Simulation summary

Within PBEsol ΔSCF on r2SCAN+rVV10 geometries, a surface O atom (bonded to 3 Ga; 1.6 Å below the surface's top heavy atom; one of 4 alike) of fluorinated β-Ga2O3(010), with 2.9 terminal F and 8.7 bridging F per nm² (remark: its lab check passed, but had no case like this; the surface is metastable, as it has a lower form) is found to have an O 1s ionization potential (IP, relative to vacuum, aligned to one experimental line) of 537.57 eV and an O 1s chemical shift referenced to the substrate's own O 1s line of -0.33 eV.

Within transition-state theory on rev-vdW-DF2//r2SCAN+rVV10, (cyclopentadienyl)tris(dimethylamido)hafnium adsorbed on a full inhibitor layer of iodoethane (bound by EtI → C2H5* + I*; 1.7 per nm²) on amorphous HfO2 with 6.7 OH per nm² (1.19 nm² cell, gas at 10 Pa) (remark: not checked against measurements; one patch of a glass that a learned potential made; with estimated vibrations) is found to have a log10 of the fractional coverage of physisorbed or chemisorbed intact molecules in equilibrium with the gas at 250 °C, not counting reactions of -7.2.

The reaction N-H* + Ru(tmm)(CO)3 → N-Ru(CO)3(tmm·H)* (Ru(tmm)(CO)3 = tricarbonyl(trimethylenemethane)ruthenium) at a full inhibitor layer of trichloro(propyl)silane (bound by Si(nPr)Cl3 + H* → SiC3H7Cl2* + HCl; 2.6 per nm²) on NH$_{2}$/NH-terminated amorphous Si$_{3}$N$_{4}$ (4.3 NH$_{2}$/nm², 4.3 NH/nm²) (1.16 nm² cell, gas at 10 Pa) was studied in transition-state theory on optB88-vdW//r2SCAN+rVV10 (remark: not checked against measurements; a higher saddle may lie on the way; from a constrained structure, not a true saddle; its edge-sharing tetrahedra may be unusually reactive; one patch of a glass that a learned potential made; the product can fall back, so it assumes a further step that takes 1 s; the slab has a lower form; with estimated vibrations), where its lg(r$_{net}$ / s⁻¹) per site, competing pathways excluded, T = 150 °C equals -36.7, its lg(r$_{net}$ / s⁻¹) per site, competing pathways excluded, T = 250 °C equals -32.3 and its lg(r$_{net}$ / s⁻¹) per site, competing pathways excluded, T = 350 °C equals -29.2.

Within scalar-relativistic r2SCAN, a free pair of neutral chromium and cesium atoms (lowest electronic state found, spin-unrestricted) is found to have an expectation value of the total spin-squared operator S² at r = 0.7 Å of 0.75, an expectation value of the total spin-squared operator S² at r = 0.8 Å of 0.76, an expectation value of the total spin-squared operator S² at r = 0.9 Å of 0.76, an expectation value of the total spin-squared operator S² at r = 1 Å of 0.76, an expectation value of the total spin-squared operator S² at r = 1.1 Å of 0.76 and an expectation value of the total spin-squared operator S² at r = 1.2 Å of 3.76.

Within rev-vdW-DF2, W on Mo's site beside a vacancy of S in free-standing monolayer 2H-MoS2 (remark: not checked against measurements) is found to have a formation energy when neutral (from bcc W, bcc Mo and α-S) of 3.01 eV.

Within rev-vdW-DF2//r2SCAN+rVV10, tricarbonyl(trimethylenemethane)ruthenium adsorbed on a full inhibitor layer of methanesulfonic acid (bound by MeSO3H → CH3SO3* + ½ H2; 5.4 per nm²), less one molecule per cell, on clean Cu(111) (1.48 nm² cell) (remark: not checked against measurements; the reference layer relaxed to a lower form) is found to have an adsorption energy of the intact molecule, negative when bound of -0.44 eV.

Within r2SCAN+rVV10, Na_Sn point defect in suspended monolayer 1T-SnS$_{2}$ (remark: such values missed their lab check) is found to have a (2-/-) thermodynamic transition level above the valence band edge of 2.17 eV, a (2-/-) thermodynamic transition level below the conduction band edge of -0.22 eV and an absolute (-1/-2) transition level (vacuum level = 0) of -4.94 eV.

Within ωB97M-V//ωB97X-D3(BJ), PtBr$_{2}$(CO) → PtBr$_{2}$ + CO (gas phase) (remark: not checked against measurements) is found to have a ΔE$_{diss}$(0 K) of 1.54 eV.

A Zn atom (bonded to 4 O at 1.91 to 1.99 Å) in a-InZnO (In:Zn = 1:5) (defect-free, quenched sample 1) was studied in LAK on r2SCAN geometries (remark: such values missed their lab check; a learned potential made the glass), where its ⁶⁷Zn C_Q equals 14.4 MHz.

Within optB88-vdW//rev-vdW-DF2, the reaction Ta(NH2)Br* + H* → Ta(NH2)* + HBr* on N-terminated ε-TaN(10-11) (remark: this method puts whole depositions too far uphill) is found to have an energy change of the surface reaction, each species adsorbed on its own of 2.91 eV.

A free-standing (0001) nanofilm (thickness 1.07 nm) of ruthenium (space group P6$_{3}$/mmc) (5 atomic layers, with 7.9 O atoms/nm² adsorbed in an ordered layer on the top face) was studied in RPBE on rescaled r2SCAN geometries (remark: this method missed its lab check on elements' work functions), where its mean work function φ (upper and lower surfaces) equals 5.18 eV.

Within PBE0-D3(BJ)//ωB97X-D3(BJ), the dissociative attachment process e + SnCl$_{3}$(NH$_{2}$) → Cl⁻ + SnCl$_{2}$(NH$_{2}$) in the gas phase (remark: not checked against measurements) is found to have a thermodynamic threshold (T = 0 K) of -0.01 eV.

Within HSE06 ΔSCF on r2SCAN+rVV10 geometries, an O atom (bonded to H and C, and to Ge of the surface) of intact adsorbed MeOH on clean Ge(100)-p(2×2) surface with asymmetric dimers (coverage 0.78 per nm²) (remark: not checked against measurements; less sure, as electrons probably drifted into a level that the hole pulls down) is found to have an O 1s core-level shift relative to O bonded to H and C in gas-phase methanol of -0.16 eV.

The Al_Ir-C_i pair in iridium (space group Fm-3m) (108-site supercell, 4.33 Å apart, sharing 1 host neighbour, C beside 6 Ir) was studied in r2SCAN, where its change in relaxation volume upon pair formation equals -0.1 Å3, its maximum displacement d$_{max}$ of the host atoms equals 0.13 Å, its q$_{Bader}$(Al) equals 2.25 e, its shortest Al-Ir interatomic distance equals 2.64 Å, its offset Δr(Al) from the lattice site equals 0.03 Å and its q$_{Bader}$(C) equals -0.61 e.

vacant O site near the boundary between Al$_{2}$O$_{3}$ and GaN(0001) (2.7 Å into the amorphous Al2O3 from interface 1, the Ga face, (0001), of GaN against Al2O3, total charge +1, reaction: H in the O vacancy → the vacancy + H on a nearby anion) was studied in r2SCAN + harmonic transition-state theory (remark: one path at one site in one model; only H's modes are counted; no tunnelling; not checked against measurements), where its hydrogen-to-deuterium isotope effect on the forward reaction rate at 125 °C equals 2.3, its hydrogen-to-deuterium isotope effect on the forward reaction rate at 400 °C equals 1.7, its deuterium kinetic isotope effect (k$_{H}$/k$_{D}$) for the backward reaction at 125 °C equals 4.5 and its deuterium kinetic isotope effect (k$_{H}$/k$_{D}$) for the backward reaction at 400 °C equals 2.6.

Within optB88-vdW//rev-vdW-DF2, Mo(CH$_{2}$CHCCH$_{2}$)(ads) → Mo(ads) + CH$_{2}$CHCCH$_{2}$(ads) on Mo(110) (remark: the same calculation in rev-vdW-DF2 missed its lab check; a bond is so stretched that an adsorbate may be little more than its pieces) is found to have an activation energy from the adsorbed reactant of 0.22 eV.

Within RPBE on r2SCAN geometries, vacancy-mediated Ag diffusion in tantalum disilicide (space group P6$_{2}$22) (on Ta's site, paired with a vacancy of Ta) (remark: not checked against measurements) is found to have a solute–vacancy binding energy (positive = attractive) of 0.18 eV.

Within RPBE on r2SCAN geometries, dissolved Ru in Zr (space group P63/mmc) (remark: the same calculation in r2SCAN missed its lab check on differences between solutes) is found to have an equilibrium activation energy for diffusion by the vacancy mechanism, relative to its most stable site of 2.62 eV.

Within LAK on r2SCAN geometries, a Ga atom (neighbours O at 1.80, 1.82 and 1.84 Å; H at 1.70 Å; nearest metal Ga at 3.11 Å; 1.7 Å from the defect) at an O vacancy holding one H (charge +1; as H on metal; the missing O was bonded to 2 Ga and 2 Zn; nearest metals Ga at 1.8 Å, Ga at 1.9 Å, Zn at 2.6 Å, Zn at 3.3 Å and Zn at 3.6 Å) in reduced-density amorphous InGaZnO$_{4}$ (ρ = 5.24 g cm⁻³) (remark: such values missed their lab check; a learned potential made the glass) is found to have a ⁷¹Ga QCC (C_Q) of -19.3 MHz and an asymmetry η$_{Q}$ of the quadrupole coupling tensor of 0.74.

Within r2SCAN with spin–orbit coupling + Boltzmann transport with a constant mean free path, lutetium monosilicide (space group Cmcm) (r2SCAN structure, axes c < a < b) (remark: not checked against measurements) is found to have a transverse orbital magnetoresistance ratio averaged over three axes for field times mean free path of 100 T nm of 0.71 %, a transverse orbital magnetoresistance ratio averaged over three axes for field times mean free path of 1000 T nm of 29 %, a longitudinal orbital magnetoresistance Δρ/ρ at Bℓ = 100 T nm, averaged over three axes of 0.32 % and a longitudinal orbital magnetoresistance Δρ/ρ at Bℓ = 1000 T nm, averaged over three axes of 15 %.

the gas-phase dissociative ionization e⁻ + Ru(C4H6)(CO) → Ru(CO)⁺ + 1,3-C4H6 + 2 e⁻ (ligand: butadiene) was studied in ωB97M-V//ωB97X-D3(BJ) (remark: not checked against measurements; unsure, as CCSD(T) disagrees), where its thermodynamic threshold (T = 0 K) equals 9.87 eV.

Within ωB97M-V//r2SCAN+rVV10, Mo(CO)6 on hydroxylated monoclinic ZrO2(-111) with 4.5 bridging OH per nm² (molecular adsorption, coverage 0.75 nm⁻²) (remark: not checked against measurements) is found to have an E$_{ads}$ (negative for stable adsorption) of -0.76 eV.

Within r2SCAN, Li on Ti's site at the I2 stacking fault on (0001) in Ti (space group P63/mmc) (remark: this method probably overstates the magnetism) is found to have a μ(Li) at the nearest site to the fault plane of 0.01 μ_B.

MoO2Cl2 adsorbed on a full inhibitor layer of pivalic acid (bound by tBuCOOH → C5H9O2* + ½ H2; 3.9 per nm²), less one molecule per cell, on bare TiN(100) (1.78 nm² cell, gas at 10 Pa) was studied in transition-state theory on r2SCAN+rVV10 (remark: not checked against measurements; it binds more strongly between the inhibitors; the adsorbed precursor is ionized, so this holds only at about one per cell; with estimated vibrations), where its log10 of the fractional coverage of physisorbed or chemisorbed intact molecules in equilibrium with the gas at 400 °C, not counting reactions equals -7.3.